crystal & system & method & remark & result \\
\hline
AbC BcA-stacked SnSSe/ZrS2 heterobilayer with SnSSe on top, ordered Se-Sn-S from the bottom & stacking notation starts at the bottom, capitals mark anions, common in-plane lattice imposed on the layers & HSE06-D3(BJ) on r2SCAN+rVV10 geometries & not checked against measurements & electrostatic potential step (vacuum above minus below) -348.7 mV \\
Hf at the Σ5 symmetric tilt grain boundary on the (210) plane with [001] tilt axis in fcc Rh & solute concentration at the boundary of 1 atom/0.81 nm² & DFT (r2SCAN) & not checked against measurements; the host has moments that may be an artifact & free-surface segregation energy from a substitutional site in bulk Rh (negative if bound) (solute at its most stable site on either fracture surface) -0.33 eV \\